DFT results

At the SevenNet-l3i5 (machine-learned potential) level, Y6LuGaO [#216] shows a formation energy from the elements of -0.8 eV atom⁻¹.
At the GGA-PBEsol level, Sr5Ca3Ni4 [#1] shows a formation energy from the elements of 0.0 eV atom⁻¹.
According to r²SCAN+rVV10, Na2TcI6 [#148] has a formation energy from the elements of -0.9 eV atom⁻¹.
At the RPA@r²SCAN level, Mg2Ir2Li3Zn [#21] shows a formation energy from the elements of -0.2 eV atom⁻¹.